Simulation summary

LaPtGa2Al (Imm2, #44), (100) face, 4.3 Å film; HSE06 hybrid DFT (remark: doubtful: it includes the strain energy of another functional's geometry); surface energy 1.4 J/m²
SrCaO2 (P4/mmm, #123), (110) face, 22.3 Å film; r2SCAN meta-GGA (remark: doubtful: two programs disagree under PBEsol); electron affinity 0.7 eV
Ir3Rh2 (I4/mmm, #139), neutral Rh vacancy (VRh), 25-atom cell; MS-B86bl; DOS near EF (about ±0.4 eV) 1.076 states/eV per atom
P (Amm2, #38), neutral monovacancy (VP) (site 3 of 4), 24-atom cell; DFT-LDA (remark: doubtful: the moment doesn't fit the electron count, so bands are partly filled on this k-mesh); net spin magnetization integrated over the cell 0.711 Bohr magnetons; largest on-site spin moment 0.319 Bohr magnetons
Y2Rh5As2 (P4/mmm, #123), Ni replacing Rh (NiRh) (14-fold site), 1 in 20; SevenNet-l3i5 (machine-learned potential); ΔE_sub 0.5 eV
YPt4GaAl2 (R-3m, #166), Si replacing Ga (SiGa), 1 in 4; SevenNet-0 (machine-learned potential); ΔE_sub -0.2 eV
Cu7GaSi2 (I4/mmm, #139), (100) face, 4.0 Å film; DFT-LDA (remark: doubtful: it includes the strain energy of another functional's geometry); surface energy 1.2 J/m²
NbRh3 (Pm-3m, #221), (311) face, 7.0 Å film; GGA-PBEsol; computed VBM–CBM gap 0.0 eV
Cd2HgSe2Te (Cm, #8), (010) face, 6.6 Å film; HISS; computed direct gap Eg,dir 2.280 eV
BaIr2As2 (I4/mmm, #139); MACE-MPA-0 (machine-learned potential); ΔHf -0.6 eV atom⁻¹
HfZrTi2N4 (R-3m, #166), neutral N vacancy (VN) (next to 3 Ti and 3 Zr), 32-atom cell, from the pure elements; HSE06 hybrid DFT (remark: doubtful: it includes the strain energy of another functional's geometry); ΔEf 2.9 eV
Ca3Mg2In2 (Immm, #71), (010) face, 10.0 Å film; BLYP; work function φ 2.4 eV
Bi4TeSeS (P21/m); r2SCAN+D3(BJ); ρ 8.108 g cm⁻³; avg. NN distance rNN 2.940 Å; lattice constant a 7.409 Å; cell length b 4.285 Å; lattice parameter c 14.09 Å; angle β between the conventional lattice vectors a and c 100.2 °
SnGe5 (P21/m); rev-vdW-DF2; ΔHf 0.0 eV atom⁻¹
Rb3BiF6 (R3, #146), neutral Rb vacancy (VRb) (site 2 of 3), 30-atom cell; r2SCAN+rVV10; net spin magnetization integrated over the cell 1 Bohr magnetons; largest on-site spin moment 0.175 Bohr magnetons
Y3MoC3 (Cmcm, #63); HSE12s; DOS near EF (about ±0.4 eV) 0.374 states/eV per atom
NbO (Pm-3m, #221), Mg replacing Nb (MgNb), 1 in 12; DFT-LDA (remark: doubtful: it includes the strain energy of another functional's geometry); ΔE_sub 0.4 eV
ScHfIrCo (F-43m, #216), (110) face, 6.7 Å film; GGA-PBEsol; magnetic moment per atom 0.0 μB per atom
Zr2FeIn, (110) slab, about 9 Å thick (on the ordered crystal's own axes), with Sn for the outermost In; GGA-PBEsol; work function φ 3.9 eV
Na2ThAs2 (P-3m1); HSE06 hybrid DFT; computed direct gap Eg,dir 2.090 eV
Pd8SnAs2 (P-1, #2); BEEF-vdW; computed VBM–CBM gap 0.0 eV
Rb4SeTe (R-3m, #166); HSE06 hybrid DFT; lattice constant a 5.880 Å; lattice parameter c 28.79 Å; ρ 3.169 g cm⁻³; avg. NN distance rNN 3.535 Å; minimum interatomic distance 3.479 Å
La2Zr2GeO9 (C2/m), neutral Ge-on-Zr antisite (site 1 of 2), 28-atom cell; r2SCAN+rVV10; computed largest energy gap near the Fermi level 3.973 eV; computed E_LUMO − E_HOMO 3.973 eV
CaLa2Cu2O6 (I4/mmm), (101) surface, 11.1 Å film; r2SCAN meta-GGA; surface energy 1.1 J/m²